Crystal & Space group & System & Functional & Remark & Result \\
\hline
ZrTi$_{5}$N$_{4}$ & C2/m, #12 & interstitial Li (Li$_\text{i}$) & r2SCAN & - & binding energy for single-Li insertion -2.78 eV; voltage for inserting one lithium atom -2.78 V; volume occupied by a single inserted Li atom 7.6 Å3; M$_{tot}$(host cell + one Li atom) − M$_{tot}$(host cell) 0.00 μB \\
ZnIn$_{2}$GeN$_{4}$ & I-42m, #121 & interstitial Li (Li$_\text{i}$) & r2SCAN & may include the filling of a band & binding energy for single-Li insertion 0.25 eV; voltage for inserting one lithium atom 0.25 V \\
Li$_{2}$MnN$_{2}$ & Ibam, #72 & interstitial Li (Li$_\text{i}$) & r2SCAN & - & binding energy for single-Li insertion -0.09 eV; voltage for inserting one lithium atom -0.09 V; volume occupied by a single inserted Li atom 9.4 Å3; M$_{tot}$(host cell + one Li atom) − M$_{tot}$(host cell) 1 μB \\
Hf2ZrNi4Si4 & Immm & interstitial Li & r2SCAN & - & binding energy for single-Li insertion -2.87 eV; voltage for inserting one lithium atom -2.87 V; volume occupied by a single inserted Li atom 10.7 Å3; M$_{tot}$(host cell + one Li atom) − M$_{tot}$(host cell) 0.00 μB \\
CaGd4O7 & P-1 & interstitial Li & r2SCAN & - & binding energy for single-Li insertion -1.10 eV; voltage for inserting one lithium atom -1.10 V; volume occupied by a single inserted Li atom 2.0 Å3; M$_{tot}$(host cell + one Li atom) − M$_{tot}$(host cell) 1 μB \\